Calculated properties

Task: estimate the PW91 result for O2 Si1 (#33) (+3% axial strain in the [001] direction).
Answer: effective mass of electrons 0.80 m0
Experiment gives O2 Si1 (amorphous) an electron mass of 0.5 m_e (film, tunnelling effective mass, thermally grown thin oxide, Fowler-Nordheim tunnelling).

Task: estimate the MACE-MPA-0 (machine-learned potential) result for lithium bismuth oxide (LiBiO3) (#167) (remark: without LO-TO splitting).
Answer: highest-frequency Γ mode without LO–TO splitting 635 cm-1